Calculated properties

compound  case  method  remark  ¹⁷O QCC (C_Q) [MHz]  η (EFG)
non-crystalline InGaZnO4 formed by cooling at 3 kelvin per picosecond  O atom (bonded to 1 In, 1 Ga and 2 Zn; 2.82 Å from the defect) (the higher in coupling of 2 such) at an O vacancy holding one H (charge -1; as H on metal; the missing O was bonded to 1 In, 1 Ga and 2 Zn; nearest metals Ga at 1.2 Å, Ga at 1.7 Å, Ga at 2.8 Å, Zn at 3.0 Å and In at 3.3 Å)  DFT-r2SCAN  such values missed their lab check; a learned potential made the glass; it may ionize in a larger cell; metals trap two of the electrons, and in HSE06 such forms are almost never as stable as charge +1  3.62  0.11